{"compound": "(001) marcasite iron ditelluride surface", "system": "slab thickness = 5.8 Å", "method": "PBE", "remark": "doubtful", "work function [eV]": 4.67}
{"compound": "(110) face-centered cubic tin surface", "system": "slab thickness = 3.4 Å", "experimental value": "Sn (I41/amd): work function 4.4 eV (W0 in W = W0 + alpha T, extrapolated to 0 K, thermionic emission)", "method": "r2SCAN", "work function [eV]": 4.17}
{"compound": "gamma-ZrH", "space_group": "P42/mmc", "system": "(101) surface, 5.4 Å film", "method": "PBE", "work function [eV]": 3.88}
{"compound": "WC-type NbN", "space_group": "P-6m2", "system": "(11-20) surface, 7.4 Å film", "experimental value": "NbN (phase not stated): work function 3.92 eV", "method": "PBE", "work function [eV]": 4.07}
{"compound": "(001) cobalt surface", "space_group": "Fm-3m", "system": "slab thickness = 5.2 Å", "experimental value": "Co (fcc, Fm-3m): work function 5 eV", "method": "WC", "work function [eV]": 3.88}
{"compound": "(010) TiPtSi2 surface", "space_group": "Pmn21", "system": "slab thickness = 16.4 Å", "method": "PBEsol", "work function [eV]": 4.15}
{"compound": "(11-20) HfZrCN surface", "space_group": "R3m", "system": "slab thickness = 9.7 Å", "method": "PBEsol", "work function [eV]": 3.26}
{"compound": "(100) AgAl6 surface", "space_group": "C2/m", "system": "slab thickness = 8.7 Å", "method": "PBE", "work function [eV]": 4.30}
{"compound": "HfSi", "space_group": "P63/mmc", "system": "(10-10) surface, 12.8 Å film", "method": "PW91", "work function [eV]": 4.32}
{"compound": "(10-10) hexagonal close-packed ruthenium surface", "system": "slab thickness = 9.3 Å", "experimental value": "work function 4.6 eV (single crystal, (10-10) face, recommended from several methods)", "method": "AM05", "work function [eV]": 4.53}
{"compound": "(001) rutile ruthenium(IV) oxide surface", "system": "slab thickness = 7.7 Å", "experimental value": "RuO2 (P42/mnm): work function 5.1 eV", "method": "RPBE", "work function [eV]": 4.14}
{"compound": "(100) Nb2V2CN3 surface", "space_group": "Imm2", "system": "slab thickness = 4.3 Å", "method": "r2SCAN", "remark": "doubtful: the cell isn't fully relaxed", "work function [eV]": 3.96}
{"compound": "(10-10) C14 Laves phase CaLi2 surface", "system": "slab thickness = 5.3 Å", "method": "r2SCAN", "work function [eV]": 2.79}
{"compound": "vacancy-ordered double perovskite Rb2WCl6", "space_group": "Fm-3m", "system": "(111) surface, 22.7 Å film", "method": "PBEsol", "work function [eV]": 3.98}
{"compound": "(11-20) BaAgAs surface", "space_group": "P63/mmc", "system": "slab thickness = 6.8 Å", "method": "PBEsol", "work function [eV]": 3.67}
{"compound": "(010) Zr2GaBi surface", "space_group": "Amm2", "system": "slab thickness = 5.9 Å", "method": "PBEsol", "work function [eV]": 3.87}
{"compound": "Ni", "system": "(111) film, about 10 Å thick, with Fe for the outermost Ni", "method": "PBE", "work function [eV]": 5.06}
{"compound": "(11-20) tungsten phosphide surface", "space_group": "P-6m2", "system": "slab thickness = 9.6 Å", "method": "PBEsol", "work function [eV]": 4.79}
{"compound": "KCO2", "space_group": "Pbam", "system": "(010) surface, 11.1 Å film", "method": "PBEsol", "work function [eV]": 3.94}
{"compound": "(110) B20 nickel monosilicide surface", "system": "slab thickness = 9.5 Å", "experimental value": "NiSi (Pnma): work function 4.84 eV", "method": "PBE", "work function [eV]": 4.73}
{"compound": "(001) MgCuAl2 surface", "space_group": "Cmcm", "system": "slab thickness = 3.5 Å", "method": "PBE", "work function [eV]": 3.93}
{"compound": "(0001) Li5Sn2 surface", "space_group": "R-3m", "system": "slab thickness = 19.8 Å", "method": "LDA", "work function [eV]": 3.50}
{"compound": "TiSnS2Se2", "space_group": "Pm", "system": "sheet, 2 layers", "method": "PBE+D3(BJ)", "remark": "doubtful", "work function [eV]": 5.74}
{"compound": "(010) TiAl2N3 surface", "space_group": "Pmmn", "system": "slab thickness = 6.1 Å", "method": "PBEsol", "work function [eV]": 3.13}
{"compound": "CrAu4", "space_group": "I4/m", "system": "(110) surface, 9.2 Å film", "method": "PW91", "work function [eV]": 5.06}
{"compound": "beta-ZrSi", "space_group": "Cmcm", "system": "(001) surface, 5.7 Å film", "method": "PBE", "work function [eV]": 3.79}
{"compound": "(0001) Pt2Ga3 surface", "space_group": "P-3m1", "system": "slab thickness = 20.9 Å", "method": "PBE", "work function [eV]": 4.36}
{"compound": "(110) CoCuAs4 surface", "space_group": "P-1", "system": "slab thickness = 8.7 Å", "method": "PBE", "work function [eV]": 4.90}
{"compound": "(110) zincblende tantalum carbide surface", "system": "slab thickness = 5.1 Å", "experimental value": "TaC (Fm-3m): work function 3.93 eV (298 K)", "method": "PBEsol", "work function [eV]": 4.09}
{"compound": "(100) WMoN2 surface", "space_group": "Imm2", "system": "slab thickness = 4.3 Å", "method": "rev-vdW-DF2", "work function [eV]": 4.46}
{"compound": "Ti3SnS8", "system": "Nb substituting for Ti in a sheet, 1 in 9", "method": "PBE", "work function [eV]": 5.71}
{"compound": "LiCdO2", "space_group": "R-3m", "system": "(11-20) surface, 9.6 Å film", "method": "vdW-DF-C09", "work function [eV]": 5.42}